1. SrMnC (P4/nmm): r2SCAN+rVV10 minimum Mn–C interatomic distance 2.01 Å, minimum Sr–C interatomic distance 2.98 Å
2. CaMg6Zn2 (P4/mmm): r²SCAN D(EF) 0.44 per eV per atom
3. BiAu2Cs4As (Amm2): r2SCAN+rVV10 magnitude of CQ(As) 80.0 MHz, As NQR frequency ν_NQR (highest line) 40.5 MHz
4. CdLa2O2Se2 (P4_2/nmc): r²SCAN electron DOS mass mde 0.34 m_0, conduction band effective density of states Nc at 300 K 5.1e+18 cm⁻³, energy separation to the next conduction band 0.13 eV, hole effective mass 1.0 m_0, density of states effective mass of holes 2.5 m_0, effective density of states at the valence band edge at 300 K 1e+20 cm⁻³
5. AmLaRa2O6 (I4/m): r²SCAN energy separation to the next valence band of the same spin 0.01 eV
6. AgTeO4 (C2/c): r²SCAN effective hole mass along a direction 19° from the a axis 2.0 m_0, hole effective mass at 19 degrees from the direction perpendicular to the ab plane 3.9 m_0, m*h,b 6.1 m_0
7. HfSc3Y (P-1): r²SCAN elastic modulus c24 2.7 GPa, elastic modulus c25 -1.0 GPa, elastic modulus c26 0.3 GPa, elastic modulus c34 2.5 GPa, elastic modulus c35 -1.5 GPa, elastic modulus c36 1.3 GPa
8. Ir4Tb5Ge10 (P4/mbm): r²SCAN average Bader volume of Tb 16.8 Å³, average Bader volume of Ir 22.5 Å³, average Bader volume of Ge 19.0 Å³